{"formula": "Ba₂UO₄Se₂", "sg": "C2/m, monoclinic", "xc": "HSE06", "calculated band-gap energy [eV]": 0.00}
{"formula": "HfPtSn", "sg": "F-43m, cubic", "xc": "HSE06", "calculated band-gap energy [eV]": 1.24}
{"formula": "Na₁₃C₄F₁₂", "sg": "P4/mmm, tetragonal", "xc": "HSE06", "calculated band-gap energy [eV]": 3.42}
{"formula": "LiNbRhAl", "sg": "F-43m, cubic", "case": "start: r²SCAN", "xc": "GW (G0W0 from r2SCAN)", "calculated band-gap energy [eV]": 0.44}